DFT-r2SCAN predicts that an In atom (bonded to 5 O and 1 H; to 6 O without the defect; 2.34 Å from the defect) at an O vacancy holding one H (charge +1; as H on metal; the missing O was bonded to 4 In; nearest metals In at 2.0 Å, In at 2.3 Å, In at 2.4 Å, In at 2.4 Å and In at 3.4 Å) in amorphous In-Ga-Zn oxide (In:Ga:Zn = 3:1:2) (remark: not checked against measurements; a learned potential made the glass; the structure isn't a minimum in HSE06; includes a lasting rearrangement of the glass; without the cell's charged background, about 0.2 eV higher per unit of positive charge; with the core hole its sign may differ) has an In 1s XPS binding energy shift (initial-state approximation) referenced to the mean of all In sites in the defect-free film of 0.41 eV and an In 1s binding energy shift in the initial-state approximation, relative to the same atom without the defect of 0.19 eV.
r²SCAN+rVV10 on rev-vdW-DF2 geometries gives an ordered monolayer of the aminosilane C12H29NSi (O-H* + R-SiMe2(NMe2) → O-SiMe2R* + HNMe2, R = octyl) on α-SiO₂(0001) (quartz) bearing 9.7 geminal Si-OH groups per nm² (1.95 molecules per nm², 2 per cell) (remark: not checked against measurements) a SAM formation energy per molecule vs the unfunctionalized surface and gas-phase precursor (negative if exothermic) of -1.07 eV.